Calculations on Mg2Hg2Te3Se (Pm) with HSE (remark: doubtful: it includes the strain energy of another functional's geometry) yield an energy of mixing from MgHgTe2 and MgHgSe2 in the Pmn21 structure of -9.154 meV/atom.
Calculations on Mg2Hg2TeSe3 (Pm) with DFT-LDA (remark: doubtful: it includes the strain energy of another functional's geometry) yield an energy of mixing from MgHgTe2 and MgHgSe2 in the Pmn21 structure of 27.00 meV/atom.